First-principles data

* Na2SeI6 [R-3]: HSE06 computed layer band gap 2.71 eV
* NaB$_3$H$_8$ [Pmmn]: r2SCAN+rVV10 computed layer band gap 6.32 eV, computed layer least direct gap 6.53 eV
* ZrTa$_2$Se$_6$ [C2/m]: r2SCAN+rVV10 computed layer band gap 0.00 eV
* TlHg$_2$PuBr$_8$ [P$\bar{1}$]: HSE06 computed layer band gap 3.19 eV
* Cr$_3$SeBr$_7$ [P3m1]: HSE06 computed layer band gap 2.62 eV
* CoMn$_2$O$_6$ [C2/m]: HSE06 computed layer band gap 2.91 eV
* In2ZrI6 [R-3]: HSE06 computed layer band gap 1.99 eV
* RhSiTe3 [R-3]: HSE06 computed layer band gap 1.24 eV
* IrBr3 [C2/m]: HSE06 computed layer band gap 3.15 eV
* C4H6Ag2F6O7S2 [P-1]: HSE06 computed layer band gap 4.80 eV
* SiP [R$\bar{3}$m]: HSE06 computed layer band gap 2.40 eV
* Bi$_2$O$_2$Se [C2/c]: HSE06 computed layer band gap 2.47 eV
* MnFeSe$_2$ [P$\bar{4}$m2]: HSE06 computed layer band gap 2.19 eV
* Cd$_2$MnI$_6$ [P$\bar{3}$1m]: HSE06 computed layer band gap 3.30 eV
* AlSe [C2/m]: HSE06 computed layer band gap 2.35 eV
* GdSbI$_6$ [C2]: HSE06 computed layer band gap 3.40 eV